DFT results

Task: estimate the mBEEF result for LaAl2SnSi (lanthanum aluminum tin silicide) (Cmcm, #63) (remark: doubtful: the cell and its end members may not have kept one structure).
Answer: LaAl2Si2–LaAl2Sn2 mixing energy (I4/mmm endmembers as reference) 28.63 meV per atom

Task: estimate the HSE12s+SOC result for La2Al4Sn3Si (lanthanum aluminum tin silicide) (Amm2, #38) (remark: doubtful: the cell and its end members may not have kept one structure).
Answer: LaAl2Si2–LaAl2Sn2 mixing energy (I4/mmm endmembers as reference) 9.882 meV per atom